ωB97X-D3(BJ) predicts that the formation of RhH2Cl(PF3)2 from RhCl(PF3)2 and H2 by gas-phase oxidative addition has a TS entropy at 298 K and 1 bar relative to separated reactants (singlet pathway, step 2 of 2) of -120.1 J/(mol K) and a zero-point energy contribution to the transition-state enthalpy relative to the separated reactants (singlet pathway, step 2 of 2) of 9.8 kJ/mol.